DFT results

Task: estimate the PET-OMAD-S (machine-learned potential) result for NbWMoC3 in Cm.
Answer: volume 11 Å³ per atom

Q: What does PBEsol give for Ta2HfC2Si in I4mm?
A: The volume is 14 Å³ per atom.

Q: What does HSE06 give for PtNi3O6 in R3 ((0001) in-plane biaxial strain of +2%)?
A: The volume is 10 Å³ per atom.

Task: estimate the PET-OMAD-S (machine-learned potential) result for Mg4SSe3 in Pm-3m (12 GPa).
Answer: volume 17 Å³ per atom